Calculated properties

Compound & Symmetry & System & Functional & Substitution energy [eV] \\
\hline
A15 V$_3$Sn & Pm$\bar{3}$n, #223 & point defect $\mathrm{Pd_{Sn}}$, 1 in 8 & r²SCAN+rVV10 & 0.33 \\